Computed values

TiPt2S2Se4 [P3m1], at 1 GPa by HSE06+D3(BJ) => volume 18.8 Å³ per atom
HfZr2N2 [Immm] by PBEsol => volume 14.1 Å³ per atom
Sn4S6SeTe [P3m1] by SCAN+rVV10 => volume 24.5 Å³ per atom
Xe [P63/mmc], 4 GPa by optB88-vdW => volume 41.7 Å³ per atom